Calculated properties

r2SCAN predicts that Te replacing Si at the interface between Si(001) and SiO$_{2}$, model with interface roughness (1.69×10¹⁴/cm²) (remark: a lone dopant may differ; an idealized interface; this method failed its lab check) has a solute segregation energy ΔE$_{seg}$ referenced to a bulk-like site in Si of -1.43 eV and an upward shift of the SiO$_{2}$ band edges relative to silicon caused by the dopant of 0.12 eV.

r2SCAN predicts that Sb in place of Si at the interface of SiO2 on 4H-SiC(0001) (1.74×10¹⁴ per cm²) (remark: an idealized interface; this method failed its lab check) has a segregation energy from bulk 4H-SiC of -1.06 eV.

r2SCAN predicts that Se substituting for Ge or Si at the SiO$_{2}$/Si$_{0.75}$Ge$_{0.25}$(001) interface (0.83×10¹⁴/cm²) (remark: another sort of site lies lower; an idealized interface; this method failed its lab check) has an impurity segregation energy (interface minus bulk Si$_{0.75}$Ge$_{0.25}$) of 0.10 eV and an electron potential energy step due to the dopant, SiO$_{2}$ side minus Si$_{0.75}$Ge$_{0.25}$ side of 0.13 eV.

HSE06 predicts that O replacing As at the interface between In$_{0.5}$Al$_{0.5}$As and the In$_{0.5}$Ga$_{0.5}$As(001) substrate (1.44×10¹⁴/cm²) has an impurity segregation energy (interface minus bulk In$_{0.5}$Ga$_{0.5}$As) of -1.02 eV, an impurity segregation energy (interface minus bulk In$_{0.5}$Al$_{0.5}$As) of -0.01 eV, a site-energy difference ΔE (In$_{0.5}$Al$_{0.5}$As interior − In$_{0.5}$Ga$_{0.5}$As interior) of -1.00 eV and a shift in band alignment of In$_{0.5}$Al$_{0.5}$As with respect to In$_{0.5}$Ga$_{0.5}$As of 0.02 eV.

r2SCAN gives Cd in place of Ga or In at the interface of In0.5Ga0.5As on InP(001) (0.72×10¹⁴ per cm²) an impurity segregation energy (interface minus bulk InP) of -0.19 eV and an impurity segregation energy (interface minus bulk In$_{0.5}$Ga$_{0.5}$As) of 0.08 eV.

r2SCAN predicts that substitutional S on the Si site at the C49-TiSi$_{2}$(021)/Si(110) interface (1.19×10¹⁴/cm²) (remark: another sort of site lies lower; the contact is strongly strained; an idealized interface; this method failed its lab check) has a solute segregation energy ΔE$_{seg}$ referenced to a bulk-like site in Si of -2.34 eV, a difference in dopant formation energy, interface minus bulk C49-TiSi$_{2}$ of -1.37 eV and an energy of the impurity in bulk C49-TiSi$_{2}$ with respect to bulk silicon of -0.98 eV.

HSE06 gives NiSi$_{0.5}$Ge$_{0.5}$(010)//Si$_{0.5}$Ge$_{0.5}$(001) interface, La on Ni site (1.62×10¹⁴/cm²) (remark: another sort of site lies lower; a nearly equal site gives another shift; an idealized interface; the same calculation in r2SCAN failed its lab check) an impurity segregation energy (interface minus bulk NiSi$_{0.5}$Ge$_{0.5}$) of -2.24 eV and an n-type SBH modulation by the interfacial dopant, relative to the undoped contact of 0.01 eV.

HSE06 predicts that TiSi(111)/Si(001) contact with Te dopant atoms on interfacial Si sites (1.12×10¹⁴/cm²) (remark: a lone dopant may differ; an idealized interface; the same calculation in r2SCAN failed its lab check) has a solute segregation energy ΔE$_{seg}$ referenced to a bulk-like site in Si of -1.77 eV and a partition energy in TiSi relative to Si of 0.42 eV.

HSE06 gives N in place of Ge or Si at the interface of PtSi(110) on Si0.5Ge0.5(111) (1.25×10¹⁴ per cm²) (remark: another sort of site lies lower; the reference site may not be converged; an idealized interface; the same calculation in r2SCAN failed its lab check) an impurity segregation energy (interface minus bulk Si$_{0.5}$Ge$_{0.5}$) of -2.49 eV, an impurity segregation energy (interface minus bulk PtSi) of -3.88 eV and a site-energy difference ΔE (PtSi interior − Si$_{0.5}$Ge$_{0.5}$ interior) of 1.39 eV.

r2SCAN predicts that Si(001)/NiSi$_{2}$(001) heterointerface with Se atoms occupying Si sites (0.84×10¹⁴/cm²) (remark: an idealized interface; this method failed its lab check) has a solute segregation energy ΔE$_{seg}$ referenced to a bulk-like site in Si of -0.61 eV, an impurity segregation energy (interface minus bulk NiSi$_{2}$) of -0.73 eV and an n-type SBH modulation by the interfacial dopant, relative to the undoped contact of -0.01 eV.

r2SCAN predicts that C in place of Si at the interface of Er3Si5(11-21) on Si(001) (0.42×10¹⁴ per cm²) (remark: another sort of site lies lower; a nearly equal site gives another shift; an idealized interface; this method failed its lab check) has a solute segregation energy ΔE$_{seg}$ referenced to a bulk-like site in Si of -0.44 eV, an impurity segregation energy (interface minus bulk Er$_{3}$Si$_{5}$) of -0.88 eV and an n-type SBH modulation by the interfacial dopant, relative to the undoped contact of -0.01 eV.

HSE06 predicts that the F interstitial at the interface between GeO$_{2}$ and the Ge(001) substrate (1.55×10¹⁴/cm²) (remark: a nearly equal site gives another shift; a lone dopant may differ; an idealized interface; this method failed its lab check) has a solute segregation energy ΔE$_{seg}$ referenced to a bulk-like site in Ge of -0.96 eV.

HSE06 gives Bi in place of Ge or Si at the interface of NiSi0.5Ge0.5(10-1) on Si0.5Ge0.5(111) (1.88×10¹⁴ per cm²) (remark: an idealized interface; the same calculation in r2SCAN failed its lab check) an impurity segregation energy (interface minus bulk Si$_{0.5}$Ge$_{0.5}$) of -1.14 eV, an impurity segregation energy (interface minus bulk NiSi$_{0.5}$Ge$_{0.5}$) of -0.93 eV, a site-energy difference ΔE (NiSi$_{0.5}$Ge$_{0.5}$ interior − Si$_{0.5}$Ge$_{0.5}$ interior) of -0.21 eV and an n-type SBH modulation by the interfacial dopant, relative to the undoped contact of -0.05 eV.

r2SCAN predicts that TiN(001)/InP(001) heterojunction with Se replacing P at the interface (1.43×10¹⁴/cm²) (remark: the reference site may not be converged; a lone dopant may differ; an idealized interface; this method failed its lab check on Si and Ge) has an impurity segregation energy (interface minus bulk InP) of -1.31 eV.

HSE06 gives Te replacing N at the interface between AlN and the GaN(0001) substrate (2.85×10¹⁴/cm²) an impurity segregation energy (interface minus bulk GaN) of -0.01 eV, an impurity segregation energy (interface minus bulk AlN) of -1.13 eV and a site-energy difference ΔE (AlN interior − GaN interior) of 1.13 eV.

HSE06 predicts that Pt substituting for Ti at the C49-TiSi$_{2}$(131)/Si(111) interface (1.3×10¹⁴/cm²) (remark: another sort of site lies lower; an idealized interface; the same calculation in r2SCAN failed its lab check) has a difference in dopant formation energy, interface minus bulk C49-TiSi$_{2}$ of -2.26 eV and an n-type SBH modulation by the interfacial dopant, relative to the undoped contact of -0.19 eV.